Computed values

crystal, space group, theory, result
Zr2NiRh5B, I4mm, r2SCAN, density 10.13 g/cm³; energy above competing phases -12 meV/atom; cohesive energy 6.32 eV/atom; states at Fermi level 0.59 per eV per atom
Mn₃MgTe₄, P6₃/mmc, r2SCAN, density 5.80 g/cm³; cohesive energy 3.22 eV/atom
LaB₂O₄Cl, P-1, PBEsol, density 4.06 g/cm³
InRh₂Zr₂, P4/mbm, r2SCAN, density 8.95 g/cm³; energy above competing phases 2 meV/atom; cohesive energy 5.72 eV/atom; states at Fermi level 0.59 per eV per atom
Co₂Cs₂O₅, R-3m, r2SCAN+rVV10, density 4.67 g/cm³; cohesive energy 4.21 eV/atom
Ga₂NbTi, I4/mmm, r2SCAN, density 7.35 g/cm³; energy above competing phases 34 meV/atom; cohesive energy 4.65 eV/atom; states at Fermi level 0.46 per eV per atom
FeBeB, P4/nmm, r2SCAN, density 5.44 g/cm³; energy above competing phases 90 meV/atom; cohesive energy 5.05 eV/atom; states at Fermi level 0.39 per eV per atom
Si₂H₆Te, P-1, r2SCAN+D4, density 2.23 g/cm³